Computed values

Task: estimate the r²SCAN+rVV10 result for a neutral Zn antisite on the Y site (8-fold site) in Y4FeZn3 (space group P4/mmm) (32-atom cell, from the pure elements) (remark: doubtful: this method may have relaxed the cell to another structure than the given one).
Answer: ΔE_f 0.08 eV

Q: What does BEEF-vdW give for a neutral Ni-on-Cr antisite in CrNi9Cu2 (space group P4/mmm) (48-atom cell, from the pure elements) (remark: doubtful: it includes the strain energy of another functional's geometry)?
A: The ΔE_f is 0.08 eV.

Q: What does r²SCAN+rVV10 give for a neutral vacant O site (site 4 of 4) in UPb2TeO8 (space group P2_1/c) (24-atom cell, from the pure elements)?
A: The ΔE_f is 1.95 eV.

Q: What does PBEsol give for a neutral vacant As site (site 3 of 3) in Al6PAs5 (space group C222) (48-atom cell, from the pure elements)?
A: The ΔE_f is 3.87 eV.

Task: estimate the MACE-MPA-0 (machine-learned potential) result for a neutral vacant O site in β-CeZnPO (32-atom cell, from the pure elements).
Answer: ΔE_f 6.12 eV

Task: estimate the PBEsol result for a neutral vacant F site in NaSrCuF6 (space group P312) (27-atom cell, from the pure elements).
Answer: ΔE_f 2.13 eV

Q: What does r²SCAN+D4 give for a neutral H vacancy in H2ZnSO5 (space group C2/c) (36-atom cell, from the pure elements) (remark: doubtful: it includes the strain energy of another functional's geometry)?
A: The ΔE_f is 3.30 eV.

Q: What does r²SCAN+SOC give for a neutral Cu antisite on the Hf site (14-fold site) in Hf4CuZn3 (space group P4/mmm) (32-atom cell, from the pure elements) (remark: doubtful: it includes the strain energy of another functional's geometry)?
A: The ΔE_f is 0.66 eV.

Q: What does LDA give for the neutral Ca self-interstitial in ordered Sr0.25Ca0.75Au (space group P4/mmm) (32-atom cell, from the pure elements) (remark: doubtful: it includes the strain energy of another functional's geometry)?
A: The ΔE_f is 1.37 eV.

Q: What does optB88-vdW give for a neutral Al vacancy in SrAl2Te4 (space group Cccm) (28-atom cell, from the pure elements) (remark: doubtful: it includes the strain energy of another functional's geometry)?
A: The ΔE_f is 2.97 eV.

Q: What does PBEsol give for the neutral B self-interstitial in Zr6BI12 (space group R-3) (38-atom cell, from the pure elements)?
A: The ΔE_f is 1.51 eV.

Task: estimate the r²SCAN+D3(BJ) result for a neutral Ga vacancy (site 3 of 6) in Ga8N7P (space group Cm) (32-atom cell, from the pure elements).
Answer: ΔE_f 4.07 eV

Q: What does r2SCAN give for a neutral vacant Ag site (site 1 of 2) in PtNi2Ag3O6 (space group C2/m) (36-atom cell, from the pure elements)?
A: The ΔE_f is 0.74 eV.

Q: What does SevenNet-0 (machine-learned potential) give for a neutral vacant O site (site 7 of 8) in ordered Hf0.5Ti0.5TaO4 (space group Cm) (36-atom cell, from the pure elements)?
A: The ΔE_f is 5.78 eV.

Q: What does rVV10 give for a neutral vacant S site (site 5 of 5) in ordered HfSnS2.5Se1.5 (space group P3m1) (48-atom cell, from the pure elements)?
A: The ΔE_f is 4.25 eV.

Task: estimate the rVV10 result for a neutral Mn-on-V antisite in V2MnBr6 (space group C2/m) (27-atom cell, from the pure elements) (remark: not the ground state).
Answer: ΔE_f 0.26 eV

Q: What does PBEsol give for a neutral vacant F site (site 1 of 9) in Li3VF6 (space group C2/c) (60-atom cell, from the pure elements)?
A: The ΔE_f is 5.02 eV.

Q: What does HSE06 give for a neutral Mg-on-Y antisite in SrMg9Y2 (space group R-3m) (48-atom cell, from the pure elements) (remark: doubtful: it includes the strain energy of another functional's geometry)?
A: The ΔE_f is 0.44 eV.

Q: What does PBEsol+D3(BJ) give for a neutral Te antisite on the S site in SrLaAgS2Te (space group Cmcm) (36-atom cell, from the pure elements) (remark: doubtful: it includes the strain energy of another functional's geometry)?
A: The ΔE_f is 0.88 eV.

Task: estimate the PET-MAD-S 1.6 (machine-learned potential) result for a neutral vacant La site in La2RhPtP2 (space group P3m1) (54-atom cell, from the pure elements).
Answer: ΔE_f 4.44 eV

Task: estimate the r2SCAN result for a neutral O interstitial in Sc5Ir3 (space group P6_3/mcm) (32-atom cell, Ir-rich).
Answer: ΔE_f -5.70 eV

Q: What does PBEsol give for the neutral O self-interstitial in CaRuO4 (space group I4_1) (24-atom cell, from the pure elements)?
A: The ΔE_f is 0.09 eV.

Task: estimate the r²SCAN+rVV10 result for a neutral vacant Fe site in MgFeIr2 (space group Fm-3m) (32-atom cell, from the pure elements) (remark: doubtful: it includes the strain energy of another functional's geometry).
Answer: ΔE_f 3.93 eV

Task: estimate the HSE06+D3(BJ) result for a neutral Sb vacancy in LaCu2Sb2S2O4 (space group I4/mmm) (44-atom cell, from the pure elements) (remark: doubtful: it includes the strain energy of another functional's geometry).
Answer: ΔE_f 3.75 eV

Q: What does HSE06+D3(BJ) give for a neutral W antisite on the Mo site in WTiMo2S8 (space group Imm2) (24-atom cell, from the pure elements) (remark: doubtful: it includes the strain energy of another functional's geometry)?
A: The ΔE_f is 0.13 eV.

Task: estimate the r2SCAN result for a neutral Fe antisite on the Ge site in Fe6CoGe (space group P4/mmm) (32-atom cell, from the pure elements).
Answer: ΔE_f -0.31 eV

Q: What does HSE06 give for a neutral Hf antisite on the Pd site (site 1 of 4) in HfPd9Sn2 (space group P4/mmm) (24-atom cell, from the pure elements) (remark: doubtful: it includes the strain energy of another functional's geometry)?
A: The ΔE_f is 2.53 eV.

Task: estimate the r²SCAN+rVV10 result for a neutral Cu antisite on the Ni site (6-fold site) in CuCo3Ni2S8 (space group R3m) (28-atom cell, from the pure elements) (remark: doubtful: it includes the strain energy of another functional's geometry).
Answer: ΔE_f 1.24 eV

Task: estimate the HSE06 result for a neutral Rh-on-Ni antisite in TaRh2Ni (space group P4/mmm) (32-atom cell, from the pure elements) (remark: doubtful: it includes the strain energy of another functional's geometry).
Answer: ΔE_f -0.67 eV

Task: estimate the r2SCAN result for a neutral vacant O site in Ba2RuAlO6 (space group Fm-3m) (30-atom cell, from the pure elements) (remark: not the ground state; doubtful: two programs disagree under PBEsol).
Answer: ΔE_f 3.75 eV

Q: What does HSE06 give for the neutral Ge self-interstitial in LaCoIrGe2 (space group I-4m2) (25-atom cell, from the pure elements) (remark: doubtful: it includes the strain energy of another functional's geometry)?
A: The ΔE_f is 3.36 eV.

Task: estimate the AM05 result for a neutral vacant O site (2-fold site) in K2BaMo2O8 (space group R-3m) (26-atom cell, from the pure elements) (remark: doubtful: it includes the strain energy of another functional's geometry).
Answer: ΔE_f 5.06 eV